Simulation summary

Task: estimate the r²SCAN result for Sn on Hf's site next to a vacancy of O in monoclinic HfO2 in P21/c (on the O site with 3 Hf neighbours at a mean 2.08 Å, net spin 0 μB at charge +2 and 1 μB at charge +1, in a metastable form at charge +1) (remark: one charge is never the lowest (negative U); such values missed their lab check).
Answer: relaxation energy (charge +2, from the geometry of charge +1) 1.50 eV, Huang Rhys factor (charge +2, from the geometry of charge +1) 49, effective phonon energy (charge +2, along the +2/+1 configuration coordinate) 27 meV, relaxation energy (charge +1, from the geometry of charge +2) 1.42 eV, Huang Rhys factor (charge +1, from the geometry of charge +2) 46 and effective phonon energy (charge +1, along the +2/+1 configuration coordinate) 27 meV

Task: estimate the HISS result for boron in an interstitial position in 4H-carborundum (M_tot = 1 μ_B at q = +2, M_tot = 0 μ_B at q = +1) (remark: such values missed their lab check).
Answer: relaxation energy (charge +2, from the geometry of charge +1) 0.67 eV, Huang Rhys factor (charge +2, from the geometry of charge +1) 9.9, effective phonon energy (charge +2, along the +2/+1 configuration coordinate) 64 meV, relaxation energy (charge +1, from the geometry of charge +2) 0.53 eV, Huang Rhys factor (charge +1, from the geometry of charge +2) 7.2 and effective phonon energy (charge +1, along the +2/+1 configuration coordinate) 69 meV

Q: What does r²SCAN give for Co on Si's site in zinc-blende SiGe in F-43m (an ordered alloy, net spin 1 μB at charge 0 and 2 μB at charge -1) (remark: may be a broken-symmetry spin state; such values missed their lab check)?
A: The relaxation energy (charge 0, from the geometry of charge -1) is 0.04 eV, the Huang Rhys factor (charge 0, from the geometry of charge -1) is 4.7, the effective phonon energy (charge 0, along the 0/-1 configuration coordinate) is 8 meV, the relaxation energy (charge -1, from the geometry of charge 0) is 0.06 eV, the Huang Rhys factor (charge -1, from the geometry of charge 0) is 4.2 and the effective phonon energy (charge -1, along the 0/-1 configuration coordinate) is 13 meV.

Task: estimate the r²SCAN result for interstitial Fe next to interstitial H in diamond cubic Si in Fd-3m (net spin 3 μB at charge +2 and 2 μB at charge +1, in a metastable form at charge +2) (remark: one charge would lose its carrier to a band; from an extrapolated curve; such values missed their lab check).
Answer: relaxation energy (charge +2, from the geometry of charge +1) 0.06 eV and Huang Rhys factor (charge +2, from the geometry of charge +1) 3.3

Task: estimate the HISS result for P on Al's site in α-Al2O3 in R-3c (net spin 0 μB at charge 0 and 1 μB at charge -1) (remark: from an extrapolated curve; such values missed their lab check).
Answer: relaxation energy (charge -1, from the geometry of charge 0) 4.28 eV and Huang Rhys factor (charge -1, from the geometry of charge 0) 89

Q: What does HSE give for an oxygen vacancy paired with boron incorporated on the silicon sublattice in α-quartz silicon dioxide in #154 (total spin moment of 0 μB in the +1 charge state and 1 μB in the 0 charge state, with a metastable structure in the 0 charge state) (remark: from an extrapolated curve; such values missed their lab check)?
A: The relaxation energy (charge 0, from the geometry of charge +1) is 3.26 eV.

Task: estimate the DD-r²SCAN result for iron in an interstitial position in beta-trisilicon tetranitride in #176 (total spin moment of 3 μB in the -1 charge state and 2 μB in the -2 charge state, with a metastable structure in the -1 charge state) (remark: a lower electronic state was found; such values missed their lab check).
Answer: relaxation energy (charge -1, from the geometry of charge -2) 1.30 eV, Huang Rhys factor (charge -1, from the geometry of charge -2) 32, effective phonon energy (charge -1, along the -1/-2 configuration coordinate) 36 meV, relaxation energy (charge -2, from the geometry of charge -1) 1.22 eV, Huang Rhys factor (charge -2, from the geometry of charge -1) 29 and effective phonon energy (charge -2, along the -1/-2 configuration coordinate) 37 meV

Task: estimate the HSE result for titanium in an interstitial position in wurtzite gallium(III) nitride in #186 (M_tot = 1 μ_B at q = +3, M_tot = 2 μ_B at q = +2) (remark: such values missed their lab check).
Answer: relaxation energy (charge +3, from the geometry of charge +2) 0.79 eV and relaxation energy (charge +2, from the geometry of charge +3) 1.06 eV